DFT results

With harmonic transition-state theory on rev-vdW-DF2, we obtain for the reaction MoO2Br2* → MoOBr2* + O* on Mo(321) precovered with 5.4 Si per nm² (1.11 nm² cell) (remark: this method missed its lab check on clean surfaces' barriers; it may split as it lands; may be too fast, as any rise to the separated fragments isn't counted) a 200 °C forward rate constant, log10(k/s⁻¹) of 9.1, a 300 °C forward rate constant, log10(k/s⁻¹) of 9.7 and a 400 °C forward rate constant, log10(k/s⁻¹) of 10.2. Calculations on the reaction Si-O + NH3 → Si-NH2 + H-O of one molecule with one Si-O bond in HfSiO4 in non-crystalline form (at a typical Si–O–Si linkage of 133°, breaking bond 1.62 Å, target Si bonded to 4 O, leaving O to 2 Si) with r²SCAN+rVV10 (remark: barely checked against measurements; a learned potential made the glass; other bonds change too; probably about 0.2 eV too low, to judge by coupled cluster on molecules; the search is unsure in glasses with a metal; a higher saddle may lie on the way; the search may have missed a lower form) yield an E_TS (vs. free gas + empty glass) of 0.75 eV. With r²SCAN+rVV10, we obtain for a gain peak (mostly the antisymmetric deformation of CH3 bonded to C) in the infrared difference spectrum (after less before, reacting groups only, field normal to the surface, 20 cm-1 line width) of the step EtSH → SEt* + H* (EtSH dissociates at a bond to H) on bare tungsten (110) substrate (in-plane cell area of 1.1 nm²) (remark: not checked against measurements; the product may have lower forms) a height-matched single-line IR intensity gained per simulation cell of 3.4 km/mol. Calculations on the band of the C-H stretch of CH bonded to two C and Pt (3 modes per cell) at the reacting site after the step Pt(MeCp)Me3 → C9H15Pt* + H* (Pt(MeCp)Me3 dissociates at a C-H bond of the ring's methyl) on Ir(111), with a quarter layer of O in fcc hollows (2×2) (1.0 nm² cell) with r²SCAN+rVV10 (remark: such values missed their lab check in r2SCAN+rVV10; the product may have lower forms) yield a lowest harmonic frequency in the band of 3206 cm⁻¹ and a ν̃_harm of the band's highest-wavenumber component of 3230 cm⁻¹. Calculations on Co_Ru substitutional defect at the coincidence-site interface of RuAl(110) and TiN(111) with Ti termination of TiN (substituting on the most compressed Ru site, one solute atom per 1.64 nm², matched at 13:21 surface cells, rotated by 11.3°, TiN strained by 1.7% and -1.2%) with r2SCAN (remark: not checked against measurements; an idealized interface, with no sites tried inside the TiN) yield a ΔE_seg from a substitutional site in bulk RuAl (negative = attractive) of -0.08 eV. With r²SCAN+rVV10 on r²SCAN geometries, we obtain for Mo_i in amorphous Ga2O3 (averaged over the lowest-energy site in each cell) (remark: not checked against measurements; a learned potential made the glass; charge or spin leaves the guest in some cells) a trap level E_t − E_v (5+/4+) of 1.08 eV and a trap level E_t − E_v (4+/3+) of 1.47 eV. Calculations on a surface Ru atom (bonded to 9 Ru, and to Si of the adsorbate; 1.2 Å below the adsorbate-free surface's top heavy atom) beside intact adsorbed SiF2 on 0.25 ML O(hcp)/Ru(0001)-(2×2) (adsorbed at an areal density of 0.99/nm²) with r²SCAN on r²SCAN+rVV10 geometries (remark: a bond of the surface opens) yield a Bader atomic charge q(Ru) in the electronic ground state of -0.32 e and a Q_Bader of Ru (final state, incl. core-hole charge) of -0.61 e. With r²SCAN on HSE06 geometries, we obtain for Rh on Ge's site in rutile GeO2 (space group P42/mnm) (charge 0, spin 1/2, about D2h symmetry, nucleus: Ge with 6 O at 1.86 to 1.92 Å, 2.9 Å from the atom with the most spin, mean of 2 alike) (remark: the isotropic part lacks core polarization) an a_iso(⁷³Ge) of 3.18 MHz and an anisotropic ⁷³Ge hyperfine coupling constant b (A∥ = a + 2b) of -0.07 MHz. Calculations on adsorbed CH3C(CH)N on Ni–Si-terminated NiSi(010) (lattice constants ordered b < a < c) with RPBE//rev-vdW-DF2 (remark: the same calculation in rev-vdW-DF2 missed its lab check) yield a formation energy taking CH4(g), NH3(g) and H2(g) as reference states of 3.78 eV. With r2SCAN, we obtain for an In atom (bonded to 5 O; to 6 O without the defect; 2.23 Å from the defect) at an O vacancy (charge +2; the missing O was bonded to 3 In and 1 Ga; nearest metals In at 2.2 Å, Ga at 2.2 Å, In at 2.3 Å, In at 2.5 Å and In at 3.3 Å) in amorphous InGaO_x (In/Ga = 3/1) (remark: not checked against measurements; a learned potential made the glass; the structure isn't a minimum in HSE06; without the cell's charged background, about 0.2 eV higher per unit of positive charge; with the core hole its sign may differ) an In 1s BE shift (initial state only) vs. mean In BE of the defect-free film of 0.25 eV and an initial-state chemical shift of the In 1s XPS binding energy from the same atom's defect-free value of 0.53 eV. Calculations on Ta on Hf's site in HfZrO4 (space group Pc) (polar orthorhombic phase, Hf and Zr in alternate (001) planes, charge 0, spin 1/2, about C1 symmetry, nucleus: Zr with 7 O at 2.04 to 2.26 Å, 3.46 Å from the atom with the most spin) with DD-PBE0 on HSE06 geometries (remark: hardly checked against measurements for such a metal; the isotropic part lacks core polarization) yield an axial hyperfine parameter b of ⁹¹Zr (defined by A∥ = a + 2b) of -0.40 MHz. With RPBE//r²SCAN+rVV10, we obtain for the reaction OH(surface) + HF(g) → F(surface) + H2O(g) on tetragonal SrTiO3(001), SrO-ended, hydroxylated and restructured, bearing OH bridged between two Sr as well as lattice OH, with 1.7 OH nm⁻² replaced by F (surface area of 1.21 nm² per cell) (remark: not checked against measurements) an integral reaction energy at this coverage, averaged from zero coverage of -0.82 eV and a mean reaction energy between 0.8 nm⁻² and this coverage of -0.81 eV. With transition-state theory with Eckart tunneling on ωB97M-V//ωB97X-D3(BJ), we obtain for the gas-phase silylation Mo((CH3)3CN)2Cl2 + SiH4 → Mo((CH3)3CN)2(SiH3)Cl + HCl (remark: not checked against measurements) a log10(k_∞/cm³ molecule⁻¹ s⁻¹) at 100 °C of -32.7, a log10(k_∞/cm³ molecule⁻¹ s⁻¹) at 200 °C of -28.6, a log10(k_∞/cm³ molecule⁻¹ s⁻¹) at 300 °C of -25.9 and a log10(k_∞/cm³ molecule⁻¹ s⁻¹) at 400 °C of -24.0. With r²SCAN molecular dynamics, we obtain for one impact of a neutral 25 eV Ar atom on Br-terminated Si(100)-(2×1) (one Br per dimer atom) (impinging along the normal, 0.1 Å off the middle of the widest gap between top atoms, lateral distances 1.90 Å to Si sitting 1.2 Å below the top and 0.15 Å to Si sitting 2.5 Å below the top, 0 K slab, depths referenced to the host's top atom (positive below, negative above)) (remark: the slab is thin for this impact; one trajectory, not a mean) a depth coordinate of the projectile at time 1.2 fs of -5.02 angstrom, a depth coordinate of the projectile at time 7.1 fs of -4.37 angstrom, a depth coordinate of the projectile at time 13 fs of -3.72 angstrom, a depth coordinate of the projectile at time 19 fs of -3.07 angstrom, a depth coordinate of the projectile at time 25.1 fs of -2.42 angstrom and a depth coordinate of the projectile at time 31.4 fs of -1.77 angstrom. With HSE06 on r²SCAN geometries, we obtain for a Zn atom (bonded to 4 O; 2.95 Å from the defect) at an O vacancy (charge +2; the missing O was bonded to 1 In and 3 Zn; nearest metals Zn at 2.3 Å, In at 2.4 Å, Zn at 2.8 Å, Zn at 2.9 Å and Zn at 3.0 Å) in amorphous InZnO_x (In/Zn = 1/2) (remark: such values missed their lab check; a learned potential made the glass; the sign means little, as η is near 1) a ⁶⁷Zn quadrupole coupling C_Q (eQV_zz/h) of 24.4 MHz. With HSE06, we obtain for interstitial H near the interface of amorphous La2O3 on amorphous HfO2 (3.8 Å into the amorphous HfO2 from interface 1, bonded to 1 O at charge +1, bonded to 2 Hf + 2 La at charge -1) (remark: one site in one model) a net spin magnetic moment in charge state 0 of 1 μB, a closest-neighbor bond length of the H atom, to Hf, charge state 0 of 2.125 angstrom, a partial charge of the hydrogen atom from intrinsic atomic orbitals, charge state 0 of 0.00 e and a maximum on-site spin moment from Hirshfeld partitioning, on O, charge state 0 of 0.29 μB. Calculations on ZnEt2 adsorbed on GaN(0001), with three F for every four top Ga atoms (coverage 0.95 per nm², reacted: split into ZnC2H5 (on F) and C2H5 (on Ga), 1 Zn-C bond opened) with HSE06-D3//r²SCAN+rVV10 (remark: not checked against measurements; the slab has an unscreened polarization field; other products may be lower) yield an energy of reactive adsorption from the gas phase, negative for exothermic adsorption of -3.41 eV. Calculations on the etch step (*O)3Si(CH3) + HF(g) → (*O)2SiF(CH3) + *OH (HF breaking the Si-O back bond) on α-cristobalite SiO2 (101) slab, Si-CH3 coverage 4.9 nm⁻² (simulation cell of 1.63 nm²) with r²SCAN+rVV10 (remark: the saddle covers only a later part of the step) yield a change in outward dipole moment per cell from the initial surface to the transition state of -0.12 e Å. Calculations on the reaction O-H* + Sn(OMe)4 → O-Sn(OMe)3* + MeOH (first ligand exchange) on OH-terminated amorphous InGaZnO4 (6.9 OH nm⁻²) (in-plane supercell area of 1.16 nm²) with rev-vdW-DF2//r²SCAN+rVV10 (remark: r2SCAN+rVV10 missed its lab check on barriers; one patch of a glass that a learned potential made) yield an E_act (adsorbed reactants → TS) of 0.45 eV, a ΔE_TS (vs. separated reactants) of -2.14 eV, an E(TS) − E(adsorbed products) of 0.24 eV and a largest energy rise from any state to any later state along the reaction coordinate, including product desorption of 1.05 eV. Calculations on an O atom (bonded to 2 In and 1 Ga at 1.86 to 2.18 Å) in amorphous InGaO_x (In/Ga = 1/1) (quenched structure 8, no defects) with HSE06 on r²SCAN geometries (remark: such values missed their lab check; a learned potential made the glass) yield a ¹⁷O QCC (C_Q) of 5.68 MHz. With RPBE//r²SCAN+rVV10, we obtain for the reaction Si-N-H* + Ti(NMe2)4 → Si-N-Ti(NMe2)3* + HNMe2 (next cycle's ligand exchange; following N-H* + SiCl4 → N-SiCl3* + HCl and then N-SiCl3* + NH3 → N-SiCl2(NH2)* + HCl and then N-SiCl2(NH2)* + NH3 → N-SiCl(NH2)2* + HCl and then N-SiCl(NH2)2* + NH3 → N-Si(NH2)3* + HCl; the grafted Si is bonded to one NH of the surface) on β-Si3N4(0001) with 6.0 NH2 and 6.0 NH per nm² (1.50 nm² cell) (remark: not checked against measurements) an E(pre-reaction complex) − E(surface) − E(gas-phase reactant) of 0.52 eV, a reaction energy from separated reactants to separated products of 0.37 eV and a ΔE (separated reactants → adsorbed products, before desorption) of 1.33 eV. With DD-PBE0 + transition-state theory with r²SCAN prefactors, we obtain for amorphous indium gallium oxide (In:Ga = 1:5 in atomic ratio) with interstitial hydrogen (remark: a learned potential made the glass; the activation energy is too high, to judge by measurements) a std. dev. over samples of the defect's diffusion activation energy, q = +1, 100–400 °C of 0.12 eV. Calculations on Be diffusing by the vacancy mechanism in titanium aluminum nitride TiAlN2 (space group I41/amd, #141) (ordered compound, not a random alloy, X_N–V_N pair (X = migrating atom)) with RPBE on r²SCAN geometries (remark: the same calculation in r2SCAN missed its lab check; diffusion in real samples may be far faster) yield a diffusion activation energy at the equilibrium vacancy concentration, N2 reference of 4.56 eV. With optB86b-vdW on r²SCAN geometries, we obtain for Mo in an interstitial position (Mo_i) in palladium silicide (space group P-62m, #189) (remark: not checked against measurements; a lower, disordered structure isn't counted; it pushes an atom of Pd off its site) a heat of solution of Mo from bulk molybdenum of 2.27 eV.